Calculated properties

DFT (r2SCAN) gives ordered Hf0.75Ti0.25P (space group No. 156) (under an applied pressure of 7.5 GPa) a density of states within about 0.2 eV of the Fermi energy of 0.265 states/eV per atom.